Simulation summary

r2SCAN + spin-orbit coupling gives C11H8Cl2N2OS in P-1 a valence spin splitting of 0.00 meV, a valence spin splitting coefficient α of 0.00 eV Å, a conduction spin splitting of 0.00 meV and a conduction spin splitting coefficient α of 0.00 eV Å. r2SCAN + spin-orbit coupling gives monoclinic Br6 Ge2 Zn1 in C2/c, monoclinic a valence spin splitting of 0.00 meV, a valence spin splitting coefficient α of 0.00 eV Å, a conduction spin splitting of 0.00 meV and a conduction spin splitting coefficient α of 0.00 eV Å. r2SCAN + spin-orbit coupling predicts that rhombohedral K3 Li1 O8 Pb3 in R-3m, rhombohedral has a valence spin splitting of 0.00 meV, a valence spin splitting coefficient α of 0.00 eV Å, a conduction spin splitting of 0.00 meV and a conduction spin splitting coefficient α of 0.00 eV Å. r2SCAN + spin-orbit coupling gives triclinic CdCON2H4Cl2 in P-1, triclinic a valence spin splitting of 0.00 meV, a valence spin splitting coefficient α of 0.00 eV Å, a conduction spin splitting of 0.00 meV and a conduction spin splitting coefficient α of 0.00 eV Å. r2SCAN + spin-orbit coupling predicts that K2CdBr4 in P21 has a valence spin splitting of 6 meV, a valence spin splitting coefficient α of 0.09 eV Å and a conduction spin splitting of 0.00 meV. r2SCAN + spin-orbit coupling predicts that Rb2BaSnO4 in I-4 has a valence spin splitting of 37 meV and a conduction spin splitting of 0.00 meV. r2SCAN + spin-orbit coupling predicts that orthorhombic Ca3 In1 Sb3 in Pnma, orthorhombic has a valence spin splitting of 0.00 meV, a valence spin splitting coefficient α of 0.00 eV Å, a conduction spin splitting of 0.00 meV and a conduction spin splitting coefficient α of 0.00 eV Å. r2SCAN + spin-orbit coupling predicts that C15H12ClN3O5 in P21 has a valence spin splitting of 0.00 meV and a conduction spin splitting of 0.00 meV.